Simulation summary

r²SCAN gives the (001) surface of Mg6Pt5Ag in P2/m (13.7 Å film) a work function Φ of 4.2 eV. GGA-PBEsol gives substitutional Rh on the Ti site in L10 TiAl (doped with 6.25% rhodium) an electronic density of states near the Fermi level (within about 0.4 eV) of 0.884 states/eV per atom. mBEEF predicts that YIn<sub>7</sub> in Fm-3m, no. 225 has an electronic density of states near the Fermi level (within about 0.4 eV) of 0.467 states/eV per atom. GGA-PBEsol gives the (100) surface of Mg2Sn2GeO8 in C2/m (15.0 Å film) a calculated direct band gap of 2.541 eV. GGA-PBEsol gives Si substituting for C (site 3 of 3) in Y4C5 in Pbam (1 in 20) an electronic density of states near the Fermi level (within about 0.4 eV) of 0.325 states/eV per atom. PET-OMat-S (machine-learned potential) gives Pd substituting for Zn in Y5Zn2Bi in I4/mcm (1 in 8) a substitutional energy of -1.1 eV. r²SCAN gives a neutral C vacancy defect (next to 6 Ti) in Ti<sub>3</sub>WAl<sub>2</sub>C<sub>2</sub> in P3m1, no. 156 (vs. pure elements, 32 atoms/cell) an E<sub>form</sub> of 3.2 eV. HSE gives BaGa<sub>4</sub>(1 0 0) surface in I4/mmm, no. 139 (thickness t = 9.1 Å) a calculated bandgap of 0.0 eV. LDA predicts that substitutional Ga on the Ge site in Y<sub>2</sub>GeMoO<sub>8</sub> in I-4, no. 82 (substituted fraction x = 1/4) (remark: doubtful: it includes the strain energy of another functional's geometry) has a substitutional energy of 2.0 eV. GGA-PBEsol gives Eu<sub>2</sub>PBr(11-20) surface in R-3m, no. 166 (thickness t = 4.2 Å) an ionisation energy of 2.6 eV. r²SCAN predicts that Sn3Ge7Si6 in Cm has a unit-cell edge length a of 26.72 Å, a b-axis length of 4.064 Å and a lattice parameter c of 7.053 Å. vdW-DF2 predicts that the (10-10) surface of BaCa6 in R-3 (14.2 Å film) has a work function Φ of 1.5 eV. mBJ gives Mg2NH in Fd-3m an optical transition energy (median) of 7.227 eV. GGA-PBEsol predicts that CoNiB<sub>2</sub> in Amm2, no. 38 has an electronic density of states near the Fermi level (within about 0.4 eV) of 0.481 states/eV per atom and a mixing energy relative to CoB and NiB in the Cmcm structure of 4.852 meV per atom. r2SCAN+SOC gives TiAgAl<sub>2</sub>(1 0 0) surface in I-4m2, no. 119 (thickness t = 5.8 Å) a calculated bandgap of 0.0 eV. GGA-PBEsol gives Ta<sub>3</sub>NbCo<sub>8</sub>Ga<sub>4</sub> in Pm-3m, no. 221 an electronic density of states near the Fermi level (within about 0.4 eV) of 0.553 states/eV per atom, a degree of spin polarisation around E<sub>F</sub> of -3.72 %, a highest spin moment of any atom of 0.962 μ_B, a magnetocrystalline anisotropy energy (MAE, easy axis positive) of 0.000 meV per atom, a MAE per unit volume (positive for easy-axis anisotropy) of 0.000 MJ/m³ and a local orbital moment on the most magnetic species of 0.050 μ_B. HSE gives Al<sub>5</sub>P<sub>4</sub>Sb(0 1 0) surface in Cm, no. 8 (thickness t = 5.9 Å) an E<sub>vac</sub> − E<sub>CBM</sub> of 4.9 eV. BLYP gives a film with its surfaces parallel to the (100) planes of BaSr<sub>8</sub>Ca<sub>4</sub> (approximately 7 Å thick, indexed in the unit cell of the ordered structure) an electronic density of states near the Fermi level (within about 0.2 eV) of 0.931 states/eV per atom. rev-vdW-DF2 predicts that substitutional Sb on the Se site (site 2 of 3) in WMo<sub>3</sub>Se<sub>3</sub>Te<sub>5</sub> in P3m1, no. 156 (substituted fraction x = 1/9) has a substitutional energy of 1.5 eV. GGA-PBEsol predicts that MoCoGe<sub>4</sub> in Pmc2<sub>1</sub>, no. 26 has an electronic density of states near the Fermi level (within about 0.4 eV) of 0.422 states/eV per atom. r2SCAN+D3(BJ)-ATM gives a freestanding sheet of PdSe<sub>6</sub>I<sub>2</sub> in P-1, no. 2 (3-layer slab) an E<sub>vac</sub> − E<sub>CBM</sub> of 4.8 eV. r2SCAN+D3(BJ) gives a freestanding sheet of WMoS<sub>4</sub> in Pc, no. 7 (2-layer slab) a cleavage energy E<sub>cl</sub> of 0.5 J m⁻². HSE gives Pd<sub>7</sub>Cu<sub>4</sub>Ga(10-10) surface in P-3m1, no. 164 (thickness t = 3.7 Å) a work function Φ of 4.6 eV. r2SCAN+rVV10 gives ThIr<sub>2</sub>Ge<sub>2</sub> in Cmme, no. 67 an electronic density of states near the Fermi level (within about 0.4 eV) of 0.463 states/eV per atom. r2SCAN+D3(BJ) predicts that a sheet of HgSe in Pnma (1 layer) (remark: doubtful: it relaxed to a cell whose proportions differ from the given one's by over 8%) has an E<sub>vac</sub> − E<sub>CBM</sub> of 4.0 eV. LDA predicts that CsH(10-10) surface in P6<sub>3</sub>/mmc, no. 194 (thickness t = 11.2 Å) has an E<sub>vac</sub> − E<sub>CBM</sub> of 0.7 eV. GGA-PBEsol predicts that Zr<sub>2</sub>Ga in P6<sub>3</sub>/mmc, no. 194 has an electronic density of states near the Fermi level (within about 0.4 eV) of 0.935 states/eV per atom. GGA-PBEsol predicts that Mo<sub>2</sub>Al in P-3m1, no. 164 has an average volume per atom of 15 Å³ per atom. GGA-PBEsol predicts that F substituting for N in TiZrCN in R3m (1 in 7) has an electronic density of states near the Fermi level (within about 0.4 eV) of 0.301 states/eV per atom. GGA-PBEsol predicts that MgCdZnSe<sub>2</sub>S in C2, no. 5 has a bulk modulus B of 58 GPa. SOGGA predicts that a neutral Al vacancy defect in NiAl in I4<sub>1</sub>/amd, no. 141 (36-atom host supercell) has an electronic density of states near the Fermi level (within about 0.4 eV) of 0.387 states/eV per atom. r2SCAN+rVV10 gives MnNiSe<sub>2</sub> in P-3m1, no. 164 an electronic density of states near the Fermi level (within about 0.2 eV) of 0.493 states/eV per atom, a mean Fermi velocity ⟨v<sub>F</sub>⟩ of 1.889 10⁵ m/s, a degree of spin polarisation around E<sub>F</sub> of -45.05 % and a highest spin moment of any atom of 4.607 μ_B.